[r²SCAN] CaAu2GaAl (P4/nmm): spectral reflectance R(λ) at 450 nm = 69 %, spectral reflectance R(λ) at 550 nm = 74 %, spectral reflectance R(λ) at 633 nm = 77 %, spectral reflectance R(λ) at 650 nm = 76 %
[r²SCAN] AuZn5Ga2 (Cm): spectral reflectance R(λ) at 450 nm = 73 %, spectral reflectance R(λ) at 550 nm = 71 %, spectral reflectance R(λ) at 633 nm = 69 %, spectral reflectance R(λ) at 650 nm = 70 %
[r²SCAN] Sc₃TiCo₄ (No. 123): spectral reflectance R(λ) at 450 nm = 52 %, spectral reflectance R(λ) at 550 nm = 50 %, spectral reflectance R(λ) at 633 nm = 46 %, spectral reflectance R(λ) at 650 nm = 45 %
[r²SCAN] Nb6NiRh (Pm-3): spectral reflectance R(λ) at 450 nm = 67 %, spectral reflectance R(λ) at 550 nm = 66 %, spectral reflectance R(λ) at 633 nm = 66 %, spectral reflectance R(λ) at 650 nm = 66 %
[r²SCAN] Ba2PtAuIn4 (Amm2): spectral reflectance R(λ) at 450 nm = 50 %, spectral reflectance R(λ) at 550 nm = 53 %, spectral reflectance R(λ) at 633 nm = 52 %, spectral reflectance R(λ) at 650 nm = 53 %
[r²SCAN] Ti₅Ge₂Bi (No. 140): spectral reflectance R(λ) at 450 nm = 45 %, spectral reflectance R(λ) at 550 nm = 47 %, spectral reflectance R(λ) at 633 nm = 48 %, spectral reflectance R(λ) at 650 nm = 48 %
[r²SCAN] Zr₃Ir₂AuZn₃ (No. 189): spectral reflectance R(λ) at 450 nm = 54 %, spectral reflectance R(λ) at 550 nm = 56 %, spectral reflectance R(λ) at 633 nm = 54 %, spectral reflectance R(λ) at 650 nm = 53 %
[r²SCAN] Sr₂CuO₄ (No. 139): spectral reflectance R(λ) at 450 nm = 42 %, spectral reflectance R(λ) at 550 nm = 31 %, spectral reflectance R(λ) at 633 nm = 43 %, spectral reflectance R(λ) at 650 nm = 42 %
[r²SCAN] Y₃Ir₉Sn₃Si₂ (No. 189): spectral reflectance R(λ) at 450 nm = 48 %, spectral reflectance R(λ) at 550 nm = 54 %, spectral reflectance R(λ) at 633 nm = 57 %, spectral reflectance R(λ) at 650 nm = 56 %
[r²SCAN] La₂CuZnO₆ (No. 148): spectral reflectance R(λ) at 450 nm = 20 %, spectral reflectance R(λ) at 550 nm = 34 %, spectral reflectance R(λ) at 633 nm = 38 %, spectral reflectance R(λ) at 650 nm = 40 %
[r²SCAN+U] BaNbV2O8 (P-3m1): spectral reflectance R(λ) at 450 nm = 13 %, spectral reflectance R(λ) at 550 nm = 11 %, spectral reflectance R(λ) at 633 nm = 9 %, spectral reflectance R(λ) at 650 nm = 8 %
[r²SCAN] La₂Zn₂Sn (No. 65): spectral reflectance R(λ) at 450 nm = 51 %, spectral reflectance R(λ) at 550 nm = 49 %, spectral reflectance R(λ) at 633 nm = 50 %, spectral reflectance R(λ) at 650 nm = 50 %